Computed values

We ran transition-state theory on ωB97M-V//r2SCAN+rVV10 on the reaction O-H* + MoCp2H2 → O-MoH(C5H5)2* + H2 (MoCp2H2 = bis(cyclopentadienyl)dihydridomolybdenum) on amorphous HfO2 with 6.7 OH per 100 Å² of surface (supercell area 1.19 nm², p_gas = 10 Pa) (remark: r2SCAN+rVV10 missed its lab check on sticking probabilities; one patch of a glass that a learned potential made; with estimated vibrations) and found that its Arrhenius activation energy of the reaction from the adsorbed state (250 °C) is 2.34 eV, its log10 of the rate constant of the reaction from the adsorbed state in s⁻¹ (250 °C) is -9.0, its log10 of the reverse rate constant in s⁻¹ (250 °C) is 2.7 and its log10 of the reaction probability per collision (250 °C) is -12.8.
We ran HSE06-D3(BJ)//r2SCAN+rVV10 on the reaction Ru(dmpd)* + H2 → RuH* + Hdmpd on methylated amorphous SiO2 (a model of SiOCH), with 2.8 Si-CH3 and 1.4 OH per nm², carrying the product of O-H* + Ru(dmpd)2 → O-Ru(dmpd)* + Hdmpd (surface cell area 1.45 nm²) (remark: not checked against measurements; one patch of a glass that a learned potential made; the precursor's own reaction is doubtful; the slab may have a lower form) and found that its reaction energy (from the separated reactants to the adsorbed products) is -0.40 eV, its reaction energy (from the separated reactants to the separated products) is 2.78 eV, its reaction energy (from the separated reactants to the separated products, with the surface annealed) is 2.42 eV and its desorption energy of the gaseous product is 3.19 eV.
We ran transition-state theory on optB88-vdW//r2SCAN+rVV10 on the reaction Mo(CO)6 → Mo(CO)5* + CO* at a full inhibitor layer of pyridine (bound by pyridine → C5H4N* + ½ H2; 4.5 per nm²) on bare TiN(100) slab (supercell area 1.78 nm², p_gas = 10 Pa) (remark: not checked against measurements; from a constrained structure, not a true saddle; its electronic state is in doubt; the inhibitors move aside, over an unknown barrier; with estimated vibrations) and found that its Arrhenius activation energy of the reaction from the adsorbed state (250 °C) is 4.34 eV and its log10 of the rate constant of the reaction from the adsorbed state in s⁻¹ (250 °C) is -31.2.
We ran r2SCAN+rVV10 on the reaction HfCp(OMe)3 → Hf(C5H5)(OMe)2* + OMe* (HfCp(OMe)3 = (cyclopentadienyl)trimethoxohafnium) at a full inhibitor layer of acetic acid (bound by AcOH → C2H3O2* + ½ H2; 6.7 per nm²) on bare Cu(111) (1.48 nm² cell) (remark: not checked against measurements; the inhibitors move aside, over an unknown barrier) and found that its reaction energy (from the separated reactants to the adsorbed products) is -0.11 eV.
When tricarbonyl(2,3-dimethylbutadiene)ruthenium adsorbed on a full inhibitor layer of butanethiol (bound by BuSH → C4H9S* + ½ H2; 5.7 per nm²), less one molecule per cell, on bare Ru(0001) (1.57 nm² cell) is calculated with r2SCAN+rVV10 (remark: not checked against measurements), the molecular adsorption energy (negative if bound) is -0.60 eV.
We ran transition-state theory on optB88-vdW//r2SCAN+rVV10 on the reaction LaCp3 → C15H14La* + H* (by C-H scission; LaCp3 = tris(cyclopentadienyl)lanthanum) at a full inhibitor layer of aniline (bound by aniline → C6H6N* + ½ H2; 2.7 per nm²) on W(110) (clean surface) (supercell area 1.48 nm², p_gas = 10 Pa) (remark: not checked against measurements; an unconfirmed saddle; assumes that the H is carried off; the inhibitors move aside, over an unknown barrier; with estimated vibrations) and found that its log10 of the net rate per site in s⁻¹, ignoring competing reactions (150 °C) is -5.7, its log10 of the net rate per site in s⁻¹, ignoring competing reactions (250 °C) is -3.2 and its log10 of the net rate per site in s⁻¹, ignoring competing reactions (350 °C) is -3.1.